Formula & Case & Method & Remark & Distance of closest approach (at 1 eV) [Å] & Distance of closest approach (at 3 eV) [Å] & Distance of closest approach (at 10 eV) [Å] & Distance of closest approach (at 30 eV) [Å] & Distance of closest approach (at 100 eV) [Å] & Distance of closest approach (at 300 eV) [Å] \\
\hline
isolated neutral In–Pt atom pair & energies in the center-of-mass system, collision at zero impact parameter, lowest state found & scalar-relativistic CCSD(T) & not checked against measurements; lacks spin-orbit coupling, which matters here & 1.927 & 1.860 & 1.713 & 1.517 & 1.256 & 1.004 \\